Computed values

[PBE0-D3(BJ)//ωB97X-D3(BJ)] gas-phase dissociative electron attachment e⁻ + Ge(CH2Ph)Cl3 → Ge(CH2Ph)Cl2⁻ + Cl (remark: not checked against measurements): thermodynamic threshold (T = 0 K) = 0.92 eV
[HISS] O_i defect in amorphous In-Ga-Zn oxide, cation ratio In:Ga:Zn = 4:2:3, at a site where it rests at charge 0 as a peroxide ion, with O bonded to Ga at 1.92 Å, Zn at 2.08 Å, and O bonded to Zn at 1.94 Å, Zn at 1.99 Å, Fermi level at the conduction band minimum, against ½O2 (remark: a learned potential made the glass; not checked against measurements, and a related check on crystals missed; a single hole may be bound too weakly; one site in one model): energy of formation for charge state -1 = 0.22 eV
[HSE06 ΔSCF on r²SCAN+rVV10 geometries] aminated m-HfO2(001) with 3.8 bridging NH2/nm² and 3.8 bridging OH/nm², C atom (in C2H3O2; bonded to 2 O and C) of reacted acetic acid (split into C2H3O2 (on Hf) and H (on N)), coverage 0.95 per nm² (remark: not checked against measurements; the surface is metastable, as it has a lower form; other products may be lower; less sure, as electrons probably drifted into a level that the hole pulls down): ΔE_B(C 1s) relative to C coordinated by 2 O and one C in AcOH gas = -2.05 eV
[detailed balance with unit sticking on optB88-vdW//rev-vdW-DF2] IrF4* on Ir(111) (remark: the same calculation in rev-vdW-DF2 missed its lab check on binding energies): log10 of the thermal desorption rate constant k_des in s⁻¹ at 200 °C = -11.5, log10 of the thermal desorption rate constant k_des in s⁻¹ at 300 °C = -6.6, log10 of the thermal desorption rate constant k_des in s⁻¹ at 400 °C = -3.2
[HSE06-D3(BJ)//r²SCAN+rVV10] 2×1-reconstructed silicon (001) surface passivated with hydrogen, reaction SnCl2(g) + H* → SnHCl2* (insertion in a surface bond) at a surface Ge atom next to Ge, 2.36 nm² cell (remark: not checked against measurements): intrinsic activation energy (adsorbed state to transition state) = 1.43 eV, ΔE‡ relative to separated reactants = 0.61 eV, reverse barrier = 1.45 eV, overall ΔE‡ (greatest rise from any state to any that follows it) = 1.43 eV
[HSE06] monoclinic GaInO4Zn in P2/m, #10, silicon–vacancy complex (SiGa–VIn), with its cations ordered, in its lowest form at each charge (remark: not checked against measurements): trap level E_t − E_v (2−/−) = 1.26 eV, ∂(ε(-1/-2) − E_VBM)/∂P = -6 meV/GPa, pressure coefficient of E_C − ε(-1/-2) = 29 meV/GPa
[DD-RSH-CAM] zinc-blende InAs in F-43m, N on As's site (remark: this method missed its lab check): single stable charge state of the dopant = 0.00 e
[HSE06] HfO2 in the tetragonal P42/nmc structure with Y replacing 6.25% of the cations and F replacing 3.12% of the anions, stress-free, one quasi-random Hf30Y2O62F2 cell (remark: the same calculation in r2SCAN+rVV10 missed its lab check; the tetragonal cell is distorted, and is tetragonal only on average; the cell is held, and may deform if free): tr(ε^S)/3 (static, relative) = 30.8, smallest principal component of the clamped static dielectric tensor = 19.4, middle principal static relative permittivity at fixed strain = 32.8, largest principal static dielectric constant at fixed strain = 40.2
[r²SCAN] α-Al2O3, carbon–hydrogen complex (C_Al–H_i), charge +2, C1 symmetry, atom: the defect's H, with 1 O as neighbours (remark: may depend on the cell's size and k-points): H···A distance (A = nearest acceptor faced by O–H, here O) = 1.63 angstrom, O···O distance to the nearest acceptor that the O–H bond points toward = 2.64 angstrom, O-H···O angle to the nearest acceptor that the O-H bond points toward = 173 deg
[a collision-limit estimate on CCSD(T)//PBE0-D3(BJ)] gas-phase reaction ZnMe(CF3) → ZnMe + CF3 (remark: not checked against measurements): upper-limit estimate of log10(k_∞ / s⁻¹) at T = 200 °C = -17.5, upper-limit estimate of log10(k_∞ / s⁻¹) at T = 300 °C = -11.3, upper-limit estimate of log10(k_∞ / s⁻¹) at T = 400 °C = -6.9
[ωB97M-V//PBE0-D3(BJ)] gas-phase reaction CH2CHCHCHCCH → CH2CCHCHCCH + H: reaction enthalpy Δ_rH at T = 298 K = 394.0 kJ/mol
[r²SCAN-D4/SMD//B3LYP-D4] aqueous-phase scission of the Si-O linkage by F⁻ in the Si(OSiH3)2(CH3)-OSiH3 cluster representing a low-κ organosilicate dielectric, 3 further explicit waters, etchant at 1 mol/L, associative path (remark: this method missed its lab check): free energy of activation ΔG_act (25 °C, max. rise from reactants or any prior minimum) = 74.7 kJ/mol, log₁₀(k_TST/s⁻¹) per bond (25 °C, [etchant] = 1 M) = -0.3
[r²SCAN] amorphous Ga-Zn mixed oxide with a molar Ga-to-Zn ratio of 5:1, O atom (bonded to 2 Ga and 1 Zn; 3.75 Å from the defect) at interstitial H (charge +1; as a hydroxyl; nearest metals Ga at 2.4 Å, Zn at 2.4 Å, Ga at 2.6 Å, Ga at 3.1 Å and Ga at 3.2 Å) (remark: not checked against measurements; a learned potential made the glass; without the cell's charged background, about 0.2 eV higher per unit of positive charge; with the core hole its sign may differ): initial-state O 1s binding energy relative to the average for oxygen in the defect-free film = 0.09 eV, O 1s binding energy shift in the initial-state approximation, relative to the same atom without the defect = 0.24 eV
[r²SCAN + T-matrix and Boltzmann transport] wurtzite GaN in P6_3mc, #186, titanium dopant on a gallium site (TiGa), charge +1, no free-carrier scattering, 1e20 defects/cm³, averaged over directions (remark: this method missed its lab check on dopants that give free carriers): κ_L (300 K, defect mass perturbation only) = 204 W m-1 K-1
[HISS] beta-N4Si3, nitrogen–silicon divacancy (VN–VSi), on the N site with 3 Si neighbours at a mean 1.73 Å, net spin 0 μB at charge -1 and 1 μB at charge -2, in a metastable form at charge -1 (remark: one charge is never the lowest (negative U); such values missed their lab check): Franck–Condon relaxation energy in charge state -1 after a vertical transition from charge state -2 = 0.99 eV, Huang–Rhys factor S for relaxation in charge state -1 from the geometry of charge state -2 = 14, effective harmonic phonon energy of the q = -1 potential energy curve in the -1/-2 configuration coordinate diagram = 62 meV, Franck–Condon relaxation energy in charge state -2 after a vertical transition from charge state -1 = 1.03 eV, Huang–Rhys factor S for relaxation in charge state -2 from the geometry of charge state -1 = 15, effective harmonic phonon energy of the q = -2 potential energy curve in the -1/-2 configuration coordinate diagram = 63 meV
[HSE06 on r²SCAN+rVV10 geometries] gadolinium-doped wurtzite AlN (16.7% of cation sites), (0001) film at +1% biaxial strain, one quasi-random Al40Gd8N48 cell (remark: this method missed its lab check; 4f levels left out): theoretical band-gap energy (counting any defect levels) = 4.39 eV
[transition-state theory on r²SCAN+rVV10] Cu2O(100) with 5.6×10¹⁴ cm⁻² bridging OH (copper native oxide model), reaction O-H* + Hf(NMe2)4 → O-Hf(NMe2)3* + HNMe2 (Hf(NMe2)4 = tetrakis(dimethylamido)hafnium) at a full inhibitor layer of bis(dimethylamino)dimethylsilane (bound by SiMe2(NMe2)2 + H* → SiC4H12N* + C2H7N; 1.4 per nm²), less one molecule per cell,, 1.43 nm² cell, gas at 10 Pa (remark: not checked against measurements; an unconfirmed saddle; the separated products may be too high; with estimated vibrations): log10 of the net rate per site in s⁻¹ at 150 °C, ignoring competing reactions = 4.1, log10 of the net rate per site in s⁻¹ at 250 °C, ignoring competing reactions = 4.1, log10 of the net rate per site in s⁻¹ at 350 °C, ignoring competing reactions = 4.0
[r²SCAN] layered hexagonal (held flat) AlN with Sc on 41.7% of the cation sites, with the dopants filling adjacent basal planes in turn, stress-free, Al28Sc20N48 cell (remark: not checked against measurements): relative energy (wurtzite phase = 0) = 19.2 meV per formula unit
[ωB97X-D3(BJ)] gaseous InH3(C2H4)⁺, doublet, rearranged, cation of: (ethylene)trihydridoindium: ZPVE = 2.045 eV
[ωB97M-V//r²SCAN+rVV10 with a CCSD(T) cluster correction] α-quartz SiO2(0001) with 9.7 geminal silanols per nm², etch step (*O)2SiF(OH) + H2O(g) → (*O)SiF(OH)2 + *OH (H2O breaking the Si-O back bond), 1.44 nm² cell (remark: r2SCAN+rVV10 missed its lab check on barriers; a higher saddle may lie on the way): barrier height measured from the adsorbed state = 1.74 eV, energy of the transition state relative to the isolated reactants = 1.22 eV, reverse barrier = 1.22 eV
[rev-vdW-DF2] N2 adsorbed on Si-terminated ZrSi2(021) (axes c < a < b): shortest interfacial N–Zr bond, adsorbate N to surface Zr = 2.35 angstrom, N–N bond length in the adsorbate = 1.11 angstrom
[r²SCAN+rVV10//rev-vdW-DF2] RuO2* on Ru(10-15) (remark: the same calculation in rev-vdW-DF2 missed its lab check on binding energies): adsorption free energy in the harmonic approximation at 200 °C and 10 Pa = -5.70 eV, adsorption free energy in the harmonic approximation at 300 °C and 10 Pa = -5.42 eV, adsorption free energy in the harmonic approximation at 400 °C and 10 Pa = -5.15 eV
[transition-state theory on optB88-vdW//r²SCAN+rVV10] clean (100) surface of TiN, reaction [CH3O]* + Hf(NMe2)4 → NMe2* + [CH3O]Hf(NMe2)3 (Hf(NMe2)4 = tetrakis(dimethylamido)hafnium) at a full inhibitor layer of trimethoxy(propyl)silane (bound by Si(nPr)(OMe)3 → SiC5H13O2* + CH3O*; 1.7 per nm²), less one molecule per cell,, 1.78 nm² cell, gas at 10 Pa (remark: not checked against measurements; from a constrained structure, not a true saddle; in the adsorbed product the ligand only bridges to the surface; its electronic state is in doubt; the constraint may raise the top; the products lie above the transition state; with estimated vibrations): log10 of the net rate per site in s⁻¹ at 150 °C, ignoring competing reactions = 1.4, log10 of the net rate per site in s⁻¹ at 250 °C, ignoring competing reactions = -0.2, log10 of the net rate per site in s⁻¹ at 350 °C, ignoring competing reactions = -1.4
[PBE0-D3(BJ)] gaseous Ni(hfac)2, hfac: hexafluoroacetylacetonato (remark: a ground state's spin is unsure): open-shell broken-symmetry singlet energy relative to the triplet = 4.0 kJ/mol